Calculated properties

PBE0-D3(BJ)/SMD//B3LYP-D4 gives the aqueous cleavage of the Si-N bond of Si(OH)2-NH in the ring Si(OH)2NH(SiH2NH)3 (a cluster model of silicon nitride) by OH⁻ (3 further explicit waters, etchant at 1 mol/L, associative path) (remark: this method missed its lab check; in ωB97M-V/SMD it lies below a neighboring minimum, so is no barrier from that side) a G(TS2) − G(separated reactants) for H transfer at 25 °C of 53.9 kJ mol⁻¹ and a Gibbs energy ΔG at 25 °C of the third TS referenced to the separated reactants (Si–N bond rupture accompanied by 2 hydrogen transfers) of 57.2 kJ mol⁻¹.
PBE0-D3(BJ)/SMD//B3LYP-D4 predicts that the aqueous cleavage of the B-O bond of [B(OH)F2-OSiH3]⁻ (a cluster model of borosilicate glass) by water (helped by H3PO4) (with 3 extra water molecules treated explicitly, 1 mol L⁻¹ etchant, via a dissociative pathway) (remark: this method missed its lab check; no saddle was found, so a constrained structure stands in for it; in ωB97M-V/SMD it lies below a neighboring minimum, so is no barrier from that side) has a ΔG of TS2 vs. separated reactants (B–O formation, 25 °C) of 46.8 kJ mol⁻¹.
LC-ωPBE-D3(BJ)/SMD//B3LYP-D4 gives Al-O bond scission by aqueous H2PO4⁻ in Al(OH)2(H2O)-OSi(OH)3 (a model cluster for Al silicate) (3 additional explicit waters, etchant concentration 1 mol/L, via initial coordination of the entering group to the metal) (remark: this method missed its lab check; in ωB97M-V/SMD it lies below a neighboring minimum, so is no barrier from that side; includes the metal's uptake of water; the metal may hold too few waters; forms with a further bridge, which can be much lower, were left out) a G(TS2) − G(separated reactants) for H transfer at 25 °C of -31.0 kJ mol⁻¹.
ωB97M-V/SMD//B3LYP-D4 predicts that the aqueous cleavage of the Hf-O bond of Hf(OH)3-OTi(OH)3 (a cluster model of doped or mixed HfO2) by HF with H3O⁺ (3 additional explicit water molecules, 1 M preassociated etchant, incoming ligand binds to the metal first) (remark: this method missed its lab check; in ωB97M-V/SMD it lies below a neighboring minimum, so is no barrier from that side; includes the metal's uptake of water; the metal may hold too few waters; forms with a further bridge, which can be much lower, were left out) has a ΔG‡ of TS2 (2 H transfers) measured from the separated reactants at 25 °C of -93.0 kJ mol⁻¹.
ωB97M-V/SMD//B3LYP-D4 predicts that aqueous Si-N acid hydrolysis of Si(NH2)(OH)2-N(SiH3)2 (SiN cluster model) with H3O⁺ (3 added explicit waters, c(etchant) = 1 mol/L, along the associative path) (remark: this method missed its lab check; in ωB97M-V/SMD it lies below a neighboring minimum, so is no barrier from that side) has a G(TS2) − G(separated reactants) for H transfer at 25 °C of 5.4 kJ mol⁻¹.
LC-ωPBE-D3(BJ)/SMD//B3LYP-D4 predicts that the two-HF pathway for Si–O cleavage in the Si(OSiH3)2(OH)-OSiH3 model of SiO2 in aqueous solution (with 3 extra water molecules treated explicitly, 1 mol L⁻¹ preassembled etchant, via an associative pathway) (remark: this method missed its lab check; in ωB97M-V/SMD it lies below a neighboring minimum, so is no barrier from that side) has a G(TS2) − G(separated reactants) for H transfer at 25 °C of 50.8 kJ mol⁻¹ and a Gibbs free energy change from the isolated reactants to transition state 3 (silicon–oxygen bond scission) at 25 °C of 51.6 kJ mol⁻¹.
ωB97M-V/C-PCM//B3LYP-D4 predicts that the aqueous cleavage of the Ge-O bond of GeH(GeH3)2-OH (a cluster model of germanium) by F⁻ (3 added explicit waters, c(etchant) = 1 mol/L, along the associative path) (remark: this method missed its lab check; in ωB97M-V/SMD it lies below a neighboring minimum, so is no barrier from that side) has a G(TS2) − G(separated reactants) for H transfer at 25 °C of 63.9 kJ mol⁻¹.
r²SCAN-D4/SMD//B3LYP-D4 predicts that the aqueous cleavage of the Si-Sn bond of Si(OH)3-SnH3 (a cluster model of SiGeSn) by F⁻ (3 further explicit waters, etchant at 1 mol/L, associative path) (remark: this method missed its lab check; in ωB97M-V/SMD it lies below a neighboring minimum, so is no barrier from that side) has a relative free energy of TS2 at 25 °C (Si-Sn cleavage, separated reactants taken as zero) of 8.6 kJ mol⁻¹.
r²SCAN-D4/SMD//B3LYP-D4 predicts that OH⁻-mediated Ge–S bond scission in the GeS2 model cluster GeH2(OH)-SGeH3 in water (3 added explicit waters, c(etchant) = 1 mol/L, along the associative path) (remark: this method missed its lab check; no saddle was found, so a constrained structure stands in for it) has a relative free energy of TS2 at 25 °C (Ge-S cleavage, separated reactants taken as zero) of 43.6 kJ mol⁻¹.
PBE0-D3(BJ)/SMD//B3LYP-D4 gives aqueous-phase Si–H bond scission by H2O with HF assistance in the Si model cluster Si(SiH3)3-H (3 added explicit waters, c(etchant) = 1 mol/L, along the associative path) (remark: this method missed its lab check; in ωB97M-V/SMD it lies below a neighboring minimum, so is no barrier from that side) a Gibbs free energy of TS2 (Si–H bond cleavage with H transfer) relative to the separated reactants at 25 °C of 119.6 kJ mol⁻¹.
ωB97M-V/SMD//B3LYP-D4 predicts that the aqueous cleavage of the Ge-F bond of [GeF5-F]²⁻ by water (helped by HF) (with 3 extra water molecules treated explicitly, 1 mol L⁻¹ etchant, via a dissociative pathway) (remark: this method missed its lab check; no saddle was found, so a constrained structure stands in for it; continuum solvation is poor at so high a charge) has a ΔG of TS2 vs. separated reactants (Ge–O formation, 25 °C) of 81.3 kJ mol⁻¹.
r²SCAN-D4/SMD//B3LYP-D4 gives the aqueous cleavage of the Sb-O bond of Sb(OH)2-OSb(OH)2 (a cluster model of the native oxide of a III-V compound of Sb) by H2O2 (keeping its O-O bond) (3 added explicit waters, c(etchant) = 1 mol/L, along the associative path) (remark: this method missed its lab check; no saddle was found, so a constrained structure stands in for it) a relative free energy of TS2 at 25 °C (Sb-O cleavage, separated reactants taken as zero) of 21.5 kJ mol⁻¹.
DLPNO-CCSD(T)/CBS//B3LYP-D4 plus ωB97M-V/SMD solvation predicts that OH⁻-mediated Si–Ge bond scission in the SiGe model cluster SiH3-GeH3 in water (3 added explicit waters, c(etchant) = 1 mol/L, along the associative path) (remark: this method missed its lab check; no saddle was found, so a constrained structure stands in for it; in ωB97M-V/SMD it lies below a neighboring minimum, so is no barrier from that side) has a relative free energy of TS2 at 25 °C (Si-Ge cleavage, separated reactants taken as zero) of 18.5 kJ mol⁻¹.
ωB97M-V/SMD//B3LYP-D4 predicts that aqueous-phase silicon–nitrogen bond hydrolysis assisted by HF in silicon nitride modeled as the Si(NH2)2(OH)-NHSiH3 cluster (3 added explicit waters, c(etchant) = 1 mol/L, along the associative path) (remark: this method missed its lab check; in ωB97M-V/SMD it lies below a neighboring minimum, so is no barrier from that side) has a G(TS2) − G(separated reactants) for H transfer at 25 °C of -2.0 kJ mol⁻¹.
ωB97M-V/SMD//B3LYP-D4 gives the aqueous cleavage of the Si-O bond of Si(OSi(OH)3)F2-OSi(OH)3 (a cluster model of SiO2) by HF (3 further explicit waters, etchant at 1 mol/L, associative path) (remark: this method missed its lab check; in ωB97M-V/SMD it lies below a neighboring minimum, so is no barrier from that side) a G(TS2) − G(separated reactants) for H transfer at 25 °C of 22.9 kJ mol⁻¹.
ωB97M-V/C-PCM//B3LYP-D4 gives the aqueous cleavage of the Si-O bond of Si(SiH3)3-OH (a cluster model of silicon) by HF2⁻ (3 added explicit waters, c(etchant) = 1 mol/L, along the associative path) (remark: this method missed its lab check; in ωB97M-V/SMD it lies below a neighboring minimum, so is no barrier from that side) a G_rel of transition state 2 (H transfer and Si–O bond rupture, 25 °C, zero at the isolated reactants) of 41.3 kJ mol⁻¹.